At the DFT-PBEsol level, a single Co adatom on the Cu(111) surface alloy with 25 at.% Pd in the outermost layer (remark: not checked against measurements; the added element's arrangement is assumed) shows an E<sub>d</sub> (hopping, easiest direction) of 0.151 eV. According to RPBE, a single hafnium atom on the (100) face of aluminum (remark: the same calculation in r2SCAN+rVV10 missed its lab check on barriers) has an E<sub>d</sub> (hopping, easiest direction) of 0.715 eV and an E<sub>a</sub> for exchange with a surface atom of 0.146 eV. At the r2SCAN+rVV10 level, a single lead atom on the (100) face of rhodium (remark: this method missed its lab check on barriers; the program warned about an electronic state) shows an E<sub>d</sub> (hopping, easiest direction) of 0.550 eV. According to HSE06//r2SCAN+rVV10, a single Ga adatom on bare AlN(10-10) (remark: the same calculation in r2SCAN+rVV10 missed its lab check on barriers) has an E<sub>d</sub> (hopping, easiest direction) of 0.244 eV. According to RPBE, a S monomer on the bare WC(0001) surface with W termination (remark: the same calculation in r2SCAN+rVV10 missed its lab check on barriers) has an E<sub>d</sub> (hopping, easiest direction) of 0.768 eV. At the RPBE level, an isolated Co adatom on Pt(111) under 1.5% biaxial compressive strain (remark: not checked against measurements) shows an E<sub>d</sub> (hopping, easiest direction) of 0.170 eV. At the DFT-PBEsol level, a single platinum atom on the (100) face of tantalum (remark: the same calculation in r2SCAN+rVV10 missed its lab check on barriers) shows an E<sub>d</sub> (hopping, easiest direction) of 1.442 eV and an E<sub>a</sub> for exchange with a surface atom of 1.903 eV. According to DFT-PBEsol, a single tin atom on the (111) face of gold (remark: the same calculation in r2SCAN+rVV10 missed its lab check on barriers) has an E<sub>d</sub> (hopping, easiest direction) of 0.123 eV and an E<sub>a</sub> for exchange with a surface atom of 0.716 eV. At the HSE06//r2SCAN+rVV10 level, In/H/Si(100)-(2×1) (single In adatom, one H per dimer atom) (remark: the same calculation in r2SCAN+rVV10 missed its lab check on barriers; may depend on the cell and k-mesh) shows an E<sub>d</sub> (hopping, easiest direction) of 0.241 eV and an E<sub>a</sub> for hopping along the second-fastest diffusion direction of 0.268 eV. According to r2SCAN+rVV10, a single lead atom on the (111) face of silver (remark: this method missed its lab check on barriers) has an E<sub>d</sub> (hopping, easiest direction) of 0.050 eV. At the HSE06//r2SCAN+rVV10 level, a single Ag adatom on bare anatase TiO2(101) (remark: the same calculation in r2SCAN+rVV10 missed its lab check on barriers; the program warned about an electronic state) shows an E<sub>d</sub> (hopping, easiest direction) of 0.319 eV. According to DFT-PBEsol, a single Co adatom on Mo(110) with Zr in a quarter of its top layer (remark: not checked against measurements; functionals disagree on its spin; the added element's arrangement is assumed) has an E<sub>d</sub> (hopping, easiest direction) of 1.202 eV. At the rev-vdW-DF2 level, Ni adatom (single, isolated) on monolayer h-BN (remark: the same calculation in r2SCAN+rVV10 missed its lab check on barriers) shows an E<sub>d</sub> (hopping, easiest direction) of 0.409 eV. At the RPBE level, a single indium atom on the (10-10) face of ruthenium (remark: the same calculation in r2SCAN+rVV10 missed its lab check on barriers; the slab's magnetism may be an artefact) shows an E<sub>d</sub> (hopping, easiest direction) of 0.145 eV and an E<sub>a</sub> for hopping along the second-fastest diffusion direction of 0.638 eV. At the r2SCAN+rVV10 level, an isolated Hf adatom on the bare NiAl(110) surface (remark: this method missed its lab check on barriers) shows an E<sub>d</sub> (hopping, easiest direction) of 0.627 eV and an E<sub>a</sub> for hopping along the second-fastest diffusion direction of 0.910 eV.